1. In7AlP8 in F-43m, Mg on Al's site: DD-RSH-CAM transition level ε(0/-) measured from the VBM 0.06 eV, transition level ε(0/-) measured down from the CBM 1.68 eV
2. Y4Al2O9 in P21/c, Al vacancy, site 4e at 0.22 0.18 0.63: r2SCAN with HSE06 band edges (remark: further charges may be stable) transition level ε(0/3-) measured from the VBM 2.46 eV, transition level ε(0/3-) measured down from the CBM 3.57 eV
3. ZnP2S6 in C2/c, point defect Cl_{S}, site 8f at 0.11 0.09 0.59: hybrid DFT (HSE06) transition level ε(+/-) measured from the VBM 1.61 eV, transition level ε(+/-) measured down from the CBM 1.43 eV
4. monoclinic HfO2 in P21/c, C on O's site next to Ta on Hf's site: hybrid DFT (HSE06) transition level ε(4+/3+) measured from the VBM 2.43 eV, transition level ε(4+/3+) measured down from the CBM 3.26 eV, transition level ε(3+/2+) measured from the VBM 2.51 eV, transition level ε(3+/2+) measured down from the CBM 3.18 eV, transition level ε(2+/-) measured from the VBM 2.65 eV, transition level ε(2+/-) measured down from the CBM 3.04 eV